Computed values

Task: estimate the r2SCAN meta-GGA result for KRhSe2 [R-3m].
Answer: lowest zone-centre optic mode frequency (negative when imaginary) 104.8 cm^-1, average κL at 300 K 6.142 W/m·K, lattice thermal conductivity κ⊥ (normal to c) at 300 K 7.831 W/m·K, lattice thermal conductivity in the c direction at 300 K 2.765 W/m·K and average lattice thermal conductivity of the isotopically pure crystal at 300 K 6.273 W/m·K

Task: estimate the r2SCAN meta-GGA result for Y2Al [I4/mcm].
Answer: density of electronic states g(E) within roughly 0.2 eV on either side of the Fermi level 1.367 states/eV per atom, direction-averaged ωp 3.215 eV, in-plane Drude plasma frequency 2.685 eV, ωp ∥ c 4.074 eV, mean ρ0 × λ over crystal directions 15.51 10⁻¹⁶ Ω m² and ρ0λ within the basal plane 18.39 10⁻¹⁶ Ω m²

Task: estimate the GGA-PBEsol result for CsKH2Cl4 [I422].
Answer: electron band mass 0.43 m₀

Task: estimate the r2SCAN-L result for SrPdAl3 [I4mm].
Answer: theoretical bandgap energy 0.00 eV

Task: estimate the r2SCAN meta-GGA result for ZrHfAlC [P-3m1] (lattice fixed to that of ZrNbAlC).
Answer: ρ(300 K) 16.9 μΩ cm

Task: estimate the B3LYP result for CdHgZn2Te4 [Cm].
Answer: G_VRH 18.49 GPa, Young's modulus (Voigt–Reuss–Hill average) 47.66 GPa, max. Γ phonon freq. (computed cell) 160.6 cm^-1, isotropic Poisson ratio (VRH) 0.289, longitudinal wave speed cL in a polycrystal 3.257 km s⁻¹ and S-wave velocity of the polycrystalline material 1.775 km s⁻¹

Q: What does SCAN+rVV10 give for CsRbK2OI2 [I4mm]?
A: The cell volume per atom is 37.7 Å³ per atom.

Q: What does GGA-PBEsol give for YFe2GeSi [I4mm] (+1.5% biaxial strain in the (001) plane, other dimensions held) (remark: without LO-TO splitting)?
A: The highest Γ-point phonon frequency is 418 cm^-1.

Q: What does HSE06 hybrid DFT give for Na5H4F [R-3m]?
A: The cell volume per atom is 13.5 Å³ per atom.

Q: What does SevenNet-l3i5 (machine-learned potential) give for CuAgIn4 [P4/mmm]?
A: The G_VRH is 9.30 GPa, the Young's modulus (Voigt–Reuss–Hill average) is 26.24 GPa, the C11 is 64.00 GPa, the C12 is 43.12 GPa, the C13 is 41.98 GPa and the C33 is 58.55 GPa.

Q: What does GGA-PBEsol give for B4N2AsP [Pm]?
A: The cell volume per atom is 9.0 Å³ per atom.

Task: estimate the AM05 result for iron carbodiimide (FeCN2) [R-3m] (lattice fixed to that of MnCN2).
Answer: total magnetic moment per atom 0.00 μ_B/atom

Q: What does HSE06 hybrid DFT give for Pd2Ag3 [R-3m]?
A: The theoretical bandgap energy is 0.00 eV.

Q: What does GGA-PBEsol give for Ge4As7N [R3]?
A: The lowest zone-centre optic mode frequency (negative when imaginary) is 42.45 cm^-1.

Task: estimate the r2SCAN meta-GGA result for InGaNAs [Pm].
Answer: cell volume per atom 19.0 Å³ per atom

Task: estimate the HSE06 hybrid DFT result for TaRh7 [Fm-3m].
Answer: density of electronic states g(E) within roughly 0.2 eV on either side of the Fermi level 0.781 states/eV per atom, G_VRH 171.4 GPa, Young's modulus (Voigt–Reuss–Hill average) 429.9 GPa, C11 460.8 GPa, C12 206.6 GPa and C44 209.4 GPa